At the mBEEF level, a (110) slab of RhNiCu4 (space group P4/mmm) (7.3 Å thick film) (remark: doubtful) shows an electronic density of states near the Fermi level (within about 0.2 eV) of 0.921 states/eV per atom.

According to r²SCAN, a (001) slab of TiIrZn2 (space group P2_1/m) (10.0 Å thick film) has an electronic density of states near the Fermi level (within about 0.2 eV) of 0.441 states/eV per atom.

According to PBEsol, MgCu2Zn4 (space group I4/mmm) has an electronic density of states near the Fermi level (within about 0.2 eV) of 0.306 states/eV per atom.

At the r²SCAN level, a (100) slab of Sr2Pd (space group I4/mcm) (14.9 Å thick film) (remark: doubtful) shows an electronic density of states near the Fermi level (within about 0.2 eV) of 0.419 states/eV per atom.

According to LDA, a sheet of TaMoS2Se2 (space group P2/m) (number of layers: 3) has an electronic density of states near the Fermi level (within about 0.2 eV) of 0.554 states/eV per atom.

At the WC level, the (100) surface of NaLi2CrO4 (space group I-42m) (12.5 Å film) shows an electronic density of states near the Fermi level (within about 0.2 eV) of 0.428 states/eV per atom, a spin polarization near E_F of 100 % and a largest atomic spin magnetic moment of 1.001 Bohr magnetons.

According to PBEsol, HoMn2Si2 (space group I4/mmm) has an electronic density of states near the Fermi level (within about 0.2 eV) of 1.284 states/eV per atom, a spin polarization near E_F of -63.00 % and a largest atomic spin magnetic moment of 3.681 Bohr magnetons.

According to HSE12s, a (11-20) slab of VMoN2 (space group P-6m2) (7.0 Å thick film) has an electronic density of states near the Fermi level (within about 0.2 eV) of 0.283 states/eV per atom.

According to r²SCAN, a (001) film of IrBiO4 (thickness: approx. 7 Å, indexing: ordered cell) has an electronic density of states near the Fermi level (within about 0.2 eV) of 0.592 states/eV per atom.

At the PBEsol level, Ti4Ru5Si (space group P4/mmm) shows an electronic density of states near the Fermi level (within about 0.2 eV) of 0.189 states/eV per atom, a Hill-averaged shear modulus G_H of 119.0 GPa, a modulus of elasticity (Hill average) of 307.1 GPa, an elastic constant C11 of 452.7 GPa, an elastic constant C12 of 135.6 GPa and an elastic constant C13 of 140.1 GPa.

According to r²SCAN, a (110) slab of Zr2TiNb2N5 (space group I4mm) (4.4 Å thick film) has an electronic density of states near the Fermi level (within about 0.2 eV) of 0.491 states/eV per atom.

According to PBEsol, a (001) film of YPt4Ge (thickness: approx. 14 Å, indexing: ordered cell) has an electronic density of states near the Fermi level (within about 0.2 eV) of 0.403 states/eV per atom.

According to r²SCAN, a (010) slab of Y2Ni3B6 (space group Cmmm) (8.6 Å thick film) has an electronic density of states near the Fermi level (within about 0.2 eV) of 0.509 states/eV per atom.

At the SG4 level, a (10-10) film of La3RhNi2Sn3 (~13 Å thick, indexed on the ordered crystal's axes, outermost La replaced by Y) shows an electronic density of states near the Fermi level (within about 0.2 eV) of 0.596 states/eV per atom.

According to HSE06, a (100) film of Pd4Au4Bi (~9 Å thick, indexed on the ordered crystal's axes, outermost Au replaced by Li) has an electronic density of states near the Fermi level (within about 0.2 eV) of 0.368 states/eV per atom.

According to r²SCAN+rVV10, a (001) slab of TaNiGe (space group Pnma) (7.1 Å thick film) has an electronic density of states near the Fermi level (within about 0.2 eV) of 0.822 states/eV per atom.

At the r²SCAN level, the (100) surface of Ti3PdAl2 (space group Cmmm) (3.8 Å film) shows an electronic density of states near the Fermi level (within about 0.2 eV) of 1.792 states/eV per atom.

According to r²SCAN, the (101) surface of Ca2LaZn3 (space group P4/mmm) (10.3 Å film) has an electronic density of states near the Fermi level (within about 0.2 eV) of 0.849 states/eV per atom.

At the r²SCAN level, a (11-20) slab of Ti4AuC2As (space group P-6m2) (6.2 Å thick film) shows an electronic density of states near the Fermi level (within about 0.2 eV) of 0.566 states/eV per atom.

According to SG4, LaPt2PdSi2 (space group P-3m1) has an electronic density of states near the Fermi level (within about 0.2 eV) of 0.455 states/eV per atom.

According to HSE06, a (11-20) slab of Hf3N (space group P6_322) (5.5 Å thick film) has an electronic density of states near the Fermi level (within about 0.2 eV) of 0.522 states/eV per atom.

At the HSEsol level, a (001) slab of La2PdAs (space group Cmcm) (8.7 Å thick film) shows an electronic density of states near the Fermi level (within about 0.2 eV) of 0.669 states/eV per atom.

At the HSE06 level, a (100) slab of Rh4Zn3Sb (space group I4/mmm) (8.6 Å thick film) shows an electronic density of states near the Fermi level (within about 0.2 eV) of 0.280 states/eV per atom.

According to BLYP, a (010) slab of Ir5RhAl6 (space group Cmmm) (6.3 Å thick film) (remark: doubtful) has an electronic density of states near the Fermi level (within about 0.2 eV) of 0.449 states/eV per atom.

According to r²SCAN, the (001) surface of Ba2AuSe (space group Cmcm) (11.8 Å film) has an electronic density of states near the Fermi level (within about 0.2 eV) of 0.655 states/eV per atom.

At the BEEF-vdW level, a (110) film of Ca2Pd2In3 (~8 Å thick, indexed on the ordered crystal's axes, outermost Ca replaced by Li) shows an electronic density of states near the Fermi level (within about 0.2 eV) of 0.516 states/eV per atom.

According to PBEsol, the (010) surface of CaYIr2Ga (space group Imm2) (8.6 Å film) (remark: doubtful) has an electronic density of states near the Fermi level (within about 0.2 eV) of 0.565 states/eV per atom.

At the r²SCAN level, the (110) surface of TaNbWRu (space group F-43m) (6.7 Å film) (remark: doubtful) shows an electronic density of states near the Fermi level (within about 0.2 eV) of 0.906 states/eV per atom.

At the r²SCAN+rVV10 level, a (110) slab of Nb5S2 (space group I4/mmm) (11.8 Å thick film) shows an electronic density of states near the Fermi level (within about 0.2 eV) of 0.732 states/eV per atom.

According to PBEsol, a (010) slab of Fe5Ir (space group Cmmm) (13.0 Å thick film) has an electronic density of states near the Fermi level (within about 0.2 eV) of 1.182 states/eV per atom, a spin polarization near E_F of -19.19 % and a largest atomic spin magnetic moment of 2.995 Bohr magnetons.

According to HSE06, the (001) surface of LaIr4Ge6 (space group I-42m) (13.4 Å film) has an electronic density of states near the Fermi level (within about 0.2 eV) of 0.415 states/eV per atom.

At the HSE06 level, a (100) slab of NiAl2 (space group Immm) (4.7 Å thick film) shows an electronic density of states near the Fermi level (within about 0.2 eV) of 0.200 states/eV per atom.